Task: estimate the optB86b-vdW result for Ti2W2C3 (C2/m, No. 12).
Answer: calculated bandgap 0.00 eV

Q: What does HSE06 give for Zr6PtCu (Pm-3, No. 200)?
A: The V/N is 20.2 Å³/atom.

Q: What does r2SCAN+rVV10 give for Cu4Si (I4/m) (+2.25% uniaxial strain along [001], other dimensions held)?
A: The calculated bandgap is 0.00 eV.

Q: What does PBEsol+U give for delafossite LaCuO2 (+2.4% biaxial strain in the (0001) plane, other dimensions held)?
A: The calculated bandgap is 3.01 eV.

Q: What does HSE06 give for ScZrNi4Al2 (P-6m2, No. 187) (remark: without LO-TO splitting)?
A: The highest Γ-point phonon frequency is 353 cm^-1.

Task: estimate the mTASK result for NaTl3Br4 (Cmmm, No. 65) (+3% uniaxial strain along [010]).
Answer: calculated minimum direct energy gap 4.445 eV

Q: What does SevenNet-0 (machine-learned potential) give for Sr6ZrO8 (Fm-3m, No. 225)?
A: The V/N is 17.8 Å³/atom.

Q: What does r2SCAN give for ScZnAg2 (P4mm, No. 99)?
A: The ρ0λ within the basal plane is 11.87 10⁻¹⁶ Ω m² and the ρ0λ along c is 11.86 10⁻¹⁶ Ω m².